First-principles data

V$_2$AlC (vanadium aluminum carbide) (P6$_3$/mmc, #194), additional atom of titanium, in a V site, the original V pushed off it / DFT (r2SCAN) / magnetic moment of Ti: 0 μB / relaxation volume: 18.3 Å³ / shortest Ti-C distance: 2.08 Å
Hf (hafnium) (P6$_3$/mmc, #194), Ti diffusion by exchange with a vacancy, substitutional on the Hf site, paired with V_Hf / DFT (r2SCAN) / magnetic moment of Ti (at the transition state): 1.27 μB / relaxation volume (at the transition state): -10.7 Å³ / shortest Ti-Hf distance (at the transition state): 2.84 Å